Simulation summary

Compound & Space group & System & Method & Remark & Result \\
\hline
AuAl2 & Fm-3m, #225 & Ar bound to the Al vacancy, Ar adjacent to 4 Au and 6 Al & r2SCAN & rough, from a coarse k-mesh & relaxation volume 16.3 Å³ \\
amorphous In-Ga-Zn oxide (In:Ga:Zn = 2:3:1) & - & O atom (bonded to 2 In and 1 Ga; 2.94 Å from the defect) at interstitial H (charge -1; as a hydroxyl; nearest metals Ga at 2.1 Å, Ga at 2.3 Å, In at 2.4 Å, Zn at 2.7 Å and Zn at 3.2 Å) & r2SCAN & not checked against measurements; a learned potential made the glass; the structure isn't a minimum in HSE06; metals trap two of the electrons, and in HSE06 such forms are almost never as stable as charge +1; without the cell's charged background, about 0.2 eV higher per unit of positive charge; with the core hole its sign may differ & initial-state O 1s binding-energy shift (relative to its element's mean in the defect-free film) -0.45 eV; initial-state O 1s binding-energy shift (relative to the same atom without the defect) -0.08 eV \\
initially bare 4H-SiC(11-20), after adsorbing 3.7 Cl per nm² & - & 1.07 nm² cell & r2SCAN+rVV10 & this method missed its lab check on level shifts & highest occupied level of the slab's upper half (relative to vacuum) -6.18 eV; lowest unoccupied level of the slab's upper half (relative to vacuum) -5.24 eV \\
amorphous InGaZnO_x (In/Ga/Zn molar ratio 3/1/2) & - & Zn atom (bonded to 4 O; 3.94 Å from the defect) at an O vacancy holding two H (charge 0; as two H on metals; the missing O was bonded to 2 In, 1 Ga and 1 Zn; nearest metals In at 2.0 Å, In at 2.2 Å, Ga at 2.3 Å, Zn at 2.8 Å and Ga at 3.3 Å) & r2SCAN & not checked against measurements; a learned potential made the glass; includes a lasting rearrangement of the glass; with the core hole its sign may differ & initial-state Zn 1s binding-energy shift (relative to its element's mean in the defect-free film) -0.24 eV; initial-state Zn 1s binding-energy shift (relative to the same atom without the defect) 0.00 eV \\
reaction of adsorbed Ni(tmeda)Cl2 with adsorbed B to give adsorbed Ni(tmeda)Cl and adsorbed BCl on Ni(111) & - & tmeda: tetramethylethylenediamine & r2SCAN+rVV10//rev-vdW-DF2 & the same calculation in rev-vdW-DF2 missed its lab check; the path may rise further; only an estimate, as no saddle converged & activation barrier from the separately adsorbed reactants 0.05 eV \\
amorphous In2O3 & - & In atom (with a share of the trapped electrons; neighbours O at 2.11, 2.24, 2.36 and 2.37 Å; nearest metal In at 2.82 Å; 2.71 Å from the defect) at interstitial H (charge -1; as a hydroxyl; nearest metals In at 2.5 Å, In at 2.6 Å, In at 2.7 Å, In at 2.8 Å and In at 2.9 Å) & r2SCAN & not checked against measurements; a learned potential made the glass; it may ionize in a larger cell; metals trap two of the electrons, and in HSE06 such forms are almost never as stable as charge +1; includes a lasting rearrangement of the glass; without the cell's charged background, about 0.2 eV higher per unit of positive charge; with the core hole its sign may differ & initial-state In 1s binding-energy shift (relative to its element's mean in the defect-free film) 0.73 eV; initial-state In 1s binding-energy shift (relative to the same atom without the defect) 0.55 eV \\
normal spinel MgAl2O4 & - & Y dopant on an Al site (YAl) & DD-RSH-CAM & this charge state isn't settled & distance from the Y atom to its nearest neighbour, O (charge +2) 2.08 Å; displacement of the Y atom from the lattice site (charge +2) 0.35 Å \\
NbSi2 & P6222, #180 & vacancy-mediated Ru diffusion, Nb-substitutional, in a pair with V_Nb, rich limits at Δμ_i = 0 or zero vacancy formation energy, whichever is reached first, without other compounds & RPBE on r2SCAN geometries & the same calculation in r2SCAN missed its lab check; an upper bound; diffusion in real samples may be far faster & activation energy of diffusion with equilibrium vacancies (Nb-rich) 8.12 eV; activation energy of diffusion with equilibrium vacancies (Si-rich) 6.54 eV \\
rutile GeO2 & P42/mnm & Tc on Ge's site, net spin 1 μB at charge +2 and 2 μB at charge +1 & HSE06 + one-dimensional multiphonon theory & such values missed their lab check badly, and real capture can be far faster & direct multiphonon capture cross-section at 300 K (hole capture at charge +1) 8.8e-19 cm²; direct multiphonon capture cross-section at 150 K (hole capture at charge +1) 1.5e-19 cm²; direct multiphonon capture cross-section at 450 K (hole capture at charge +1) 1.9e-18 cm²; direct multiphonon capture coefficient at 300 K (hole capture at charge +1) 9e-12 cm³/s; activation energy of the capture cross-section near 300 K (hole capture at charge +1) 0.05 eV \\
gas-phase oxidative addition NbHCp2 + NH3 → NbH2(NH2)Cp2 & - & - & PW6B95-D3(BJ)//ωB97X-D3(BJ) & the same calculation in ωB97M-V missed its lab check on activation energies & activation enthalpy at 298 K (from separated reactants, singlet path) 43.8 kJ/mol \\
bare TiN(100) & - & Si atom (in Cl2Si; bonded to 2 Cl, and to N and Ti of the surface) of the adsorbed product of the step SiCl3* → SiCl2* + Cl* (earlier: Si2Cl6 dissociates at its bond to SiCl3; SiCl3 = trichlorosilyl), coverage 0.86 per nm² & PBEsol ΔSCF on r2SCAN+rVV10 geometries & not checked against measurements; the program warned about the relaxation's electronic state; the product may have lower forms & core-level Si 2p3/2 binding-energy shift (relative to Si bonded to 3 Cl and Si in gaseous Si2Cl6, after adding the adsorbate-free surface's work function) -5.04 eV \\
InGaZnO4 & P2/m, #10 & In monovacancy paired with a H interstitial defect (V_{In}–H_{i}), cation-ordered structure, In site coordinated by 6 O, average distance 2.19 Å, total magnetic moment 1 μB for q = +1 and 0 μB for q = 0 & HISS & one charge is never the lowest (negative U) & mass-weighted displacement ΔQ between the charge states (+1/0) 3.61 amu^½ Å; largest displacement of an atom between the charge states (+1/0) 0.20 Å \\
one Cu adatom at the A step of Os(0001), the step with a square microfacet & - & - & r2SCAN+rVV10 & - & energy at the step's foot relative to the terrace -0.994 eV \\
Li+Sc co-substituted rocksalt ZnO (cation-site fractions: 4.17% Li, 4.17% Sc) & - & stress-free, Zn44Li2Sc2O48 SQS supercell, one configuration & HSE06 on r2SCAN+rVV10 geometries & the same calculation in r2SCAN+rVV10 missed its lab check & energy relative to the wurtzite phase 209.9 meV per formula unit \\
zinc blende Ge0.5Si0.5 & - & W interstitial defect (W_{i}), ordered host, defect in charge state 0 & HSE06 (partly with r2SCAN force constants) + T-matrix & not checked against measurements; from a small supercell, whose images affect the defect strongly; the real, disordered material conducts heat much less well & lowest resonant phonon-scattering frequency (sharp or broad, from the scattering phase shifts) 4.5 THz \\
an O vacancy with added NH near the interface of SiO2 on the polar faces of 4H-SiC & - & 0.7 Å into the amorphous SiO2 from interface 2, the C face, (000-1), of 4H-SiC against SiO2 & HSE06 & one site in one model; this method missed its lab check & isotropic N-14 hyperfine coupling of the atom with the most spin (charge state +1) 22.3 MHz \\
CH3CHI on Ir(111) with 2.9 preadsorbed PF3 per nm² & - & simulation cell of 1.03 nm² in the surface plane & rev-vdW-DF2 & an adsorbed state may be short-lived & shortest bond from adsorbate C to surface Ir 2.05 Å; shortest bond from adsorbate I to surface Ir 2.65 Å; C-H bond length within the adsorbate 1.10 Å; C-C bond length within the adsorbate 1.51 Å; C-I bond length within the adsorbate 2.33 Å \\
m-HfO2 & - & In dopant on a Hf site paired with a Si dopant on a Hf site (InHf–SiHf), most stable geometry for each charge state & HSE06 & not checked against measurements & lowest principal value of the elastic dipole (positive if it expands the crystal) (charge -1, Fermi level at the valence band top) -13.8 eV; middle principal value of the elastic dipole (positive if it expands the crystal) (charge -1, Fermi level at the valence band top) 5.9 eV; highest principal value of the elastic dipole (positive if it expands the crystal) (charge -1, Fermi level at the valence band top) 12.2 eV \\
t-phase Hf0.25Zr0.75O2 (P42/nmc) with 3.12% Sr (cation-site basis) and 1.56% compensating O vacancies (O-site basis) & - & stress-free, Zr24Hf7SrO63 SQS supercell, one configuration & HSE06 on r2SCAN+rVV10 geometries & not checked against measurements & calculated band gap (counting any defect levels) 5.64 eV \\
a-HfO2 on a-SiO2 & - & O atom (bonded to 1 O at 1.45 Å and 3 Hf at 2.19 to 2.27 Å; bonded to the added O; 3.0 Å into the amorphous HfO2 from the interface) at interstitial O (charge 0; 3.4 Å into the amorphous HfO2 from the interface) in a stack & HSE06 ΔSCF & atoms' shifts narrowly missed their lab check; one small model of the interface & core-level O 1s binding-energy shift (relative to the same atom without the defect) 3.28 eV \\
interstitial H in the near-interface region of the Al2O3/Al0.25Ga0.75N(0001) system & - & interface 2: N-polar Al0.25Ga0.75N (000-1) vs. amorphous Al2O3, site 4.6 Å inside the Al2O3, bonded to 1 O when charged +1, to 2 Al when charged -1, Fermi level at the Al0.25Ga0.75N valence-band top, with respect to H2 molecules & HSE06 & one site in one model; not checked against measurements & formation energy (charge 0) 2.47 eV; formation energy (charge -1) 3.91 eV \\
TaN & P-62m, #189 & Ca dopant on a Ta site (CaTa), energetically preferred site among the inequivalent ones & r2SCAN & not checked against measurements; may not be converged with the cell's size & solution energy (against bulk Ca and bulk Ta) 0.52 eV \\
amorphous InGaZnO_x (In/Ga/Zn molar ratio 3/2/1) & - & O atom (bonded to 3 In and 1 Ga at 2.07 to 2.23 Å), defect-free, melt-quenched sample 8 & LAK on r2SCAN geometries & such values missed their lab check; a learned potential made the glass; the sign means little, as η is near 1 & quadrupole coupling C_Q of ¹⁷O 1.99 MHz \\
Ge-for-Ga substitution at a Ga dangling bond with three N back-bonds near the interface of Si3N4 on polar GaN surfaces & - & at a depth of 0.6 Å in GaN, measured from interface 1 between its Ga face (0001) and Si3N4 & r2SCAN & one site in one model; the same calculation in HSE06 missed its lab check & transition level above valence band of GaN (+2/+1) 0.45 eV; transition level above valence band of GaN (+1/0) 0.93 eV \\